{"formula": "β-Ga₂O₃ (010) surface without adsorbates", "case": "surface Ga atom (bonded to 4 O; 0.7 Å below the adsorbate-free surface's top heavy atom) beside reacted H2S (split into SH (on Ga) and H (on O)), θ = 0.73 nm⁻²", "xc": "r2SCAN ΔSCF on r2SCAN+rVV10 geometries", "remark": "its lab check passed, but had no case like this; the surface is metastable, as it has a lower form; other products may be lower", "Ga 2p3/2 chemical shift referenced to the substrate's own Ga 2p3/2 line [eV]": 0.99, "initial-state contribution to the Ga 2p3/2 core-level shift relative to the substrate peak [eV]": 0.99, "final-state contribution to the Ga 2p3/2 core-level shift relative to the substrate peak [eV]": 0.00}
{"formula": "non-crystalline InGaZnO₄ carrying 6.9 OH per nm² of surface", "case": "surface Ga atom (bonded to 3 O, and to N of the adsorbate; 1.2 Å below the adsorbate-free surface's top heavy atom) beside intact adsorbed Ga(NMe2)3, θ = 0.86 nm⁻²", "xc": "r2SCAN ΔSCF on r2SCAN+rVV10 geometries", "remark": "its lab check passed, but had no case like this; one small patch, and a learned potential made the glass; the surface is metastable, as it has a lower form; a bond of the surface opens", "Ga 2p3/2 chemical shift referenced to the substrate's own Ga 2p3/2 line [eV]": 0.48, "initial-state contribution to the Ga 2p3/2 core-level shift relative to the substrate peak [eV]": 0.27, "final-state contribution to the Ga 2p3/2 core-level shift relative to the substrate peak [eV]": 0.21}